First-principles data

crystal	case	theory	remark	segregation energy from a substitutional site in bulk Ir (negative if bound) [eV]
Ir (fcc) sigma-9 (114)[1-10] symmetric tilt boundary containing P	segregation site: most open Ir, boundary area per solute atom = 1.25 nm²	DFT-r2SCAN	this method missed its lab check	-1.10